Computed values

formula & space group & theory & misfit strain for the best symmetry-preserving match to Si(001) [%] & minimum coincidence cell area A$_{min}$ on Si(001) (misfit ≤ 2%) [Å²] & ε$_{misfit}$ for the best simple lattice match to Si(001) without symmetry breaking [%] & lattice mismatch strain with Si(001) at the best simple match [%] \\
\hline
CoBe & Pm$\bar{3}$m & DFT (r2SCAN) & 5.8 & 59 & 5.8 & 5.8 \\
MnFe$_6$PtN$_2$ & Fm$\bar{3}$m & DFT (r2SCAN) & 0.4 & 30 & 0.4 & 0.4 \\